Computed values

r2SCAN+rVV10 run on P42/mnm MgF2(101) on Pnma SnSe(100), fit 2 finished: separation work = 0.270 J/m^2, minimum interfacial distance = 2.85 angstrom, interfacial dipole shift = -0.349 eV
r2SCAN with HSE06 band edges run on Zr5Si3–ZnSe(110) interface (remark: this method failed a lab check: a barrier's change between two contacts on one III–V crystal; this method failed a lab check: a barrier's change between two nitrides or other such compounds on Si or Ge) finished: Schottky barrier Φ_n = 0.246 eV, Schottky barrier Φ_p = 2.04 eV
r²SCAN run on TaMoC2 in P4/mmm finished: mass density = 11.62 g cm⁻³, cohesive energy per atom = 7.46 eV atom⁻¹, density of states at the Fermi level = 0.444 per eV per atom
r2SCAN+rVV10 with HSE06 band edges run on P-3m1 MgBr2(0001) on Pnma YCuS2(001) finished: E_v(MgBr2) - E_v(YCuS2) = -2.28 eV, E_c(MgBr2) - E_c(YCuS2) = 0.533 eV
r2SCAN with hybrid band edges run on a-Si0.9P0.1O2.05/GaN heterojunction (remark: a learned potential made the glass) finished: valence band discontinuity (barrier for holes) = 2.55 eV
r2SCAN+rVV10 with HSE06 band edges run on cubic V3Sn(100) on a cubic C(110) substrate, lattice match 4 (remark: this method failed a lab check: a barrier's change between two metals on one substrate) finished: Schottky barrier Φ_n = 4.00 eV, Schottky barrier Φ_p = 1.30 eV
r2SCAN with hybrid band edges run on amorphous Al0.7Sr0.3O1.35 on GaN (remark: a learned potential made the glass) finished: valence band discontinuity (barrier for holes) = 1.24 eV
r2SCAN+rVV10 run on P4/nmm LaOBr(001) on R-3m Bi2Se3(0001) finished: separation work = 0.191 J/m^2, minimum interfacial distance = 3.45 angstrom, interfacial dipole shift = -0.0504 eV
r2SCAN+rVV10 with HSE06 band edges run on cubic TiN(100) on a trigonal MgO2H2(0001) substrate (remark: this method failed a lab check: a barrier's change between two metals on one substrate) finished: Schottky barrier Φ_n = 2.47 eV, Schottky barrier Φ_p = 4.08 eV
r2SCAN+rVV10 run on cubic ZrC(100)/cubic ZnSe(110) junction (remark: this method failed a lab check: work of separation) finished: separation work = 0.768 J/m^2
r2SCAN+rVV10 run on Cmc21 Si2N2O(110) on Fd-3m C(100) finished: separation work = 3.45 J/m^2, minimum interfacial distance = 1.49 angstrom, interfacial dipole shift = -0.491 eV
r²SCAN run on Ir–SiGe(110) interface finished: interfacial energy γ = -1.11 J/m^2
r2SCAN+rVV10 with HSE06 band edges run on cubic SrF2(111)/zircon-type CaCrO4(100) heterointerface finished: E_v(SrF2) - E_v(CaCrO4) = -1.18 eV, E_c(SrF2) - E_c(CaCrO4) = 4.33 eV
r2SCAN+rVV10 run on W(110) on Ti-ended Ti3SiC2(0001) (312 MAX structure) finished: ideal work of separation (W_sep) = 5.16 J/m^2, effective work of adhesion min(W_sep, 2γ_metal) = 5.16 J/m^2, θ_c = 71.5 degrees, interfacial distance = 2.45 angstrom
r2SCAN+rVV10 run on trigonal MgCl2(0001)/hexagonal GaS(0001) junction, lattice match 2 finished: separation work = 0.184 J/m^2, minimum interfacial distance = 3.51 angstrom, interfacial dipole shift = -0.0142 eV
r2SCAN+rVV10 run on cubic TbHg(100)/B1 CdO(100) junction (remark: this method failed a lab check: work of separation) finished: separation work = 3.40 J/m^2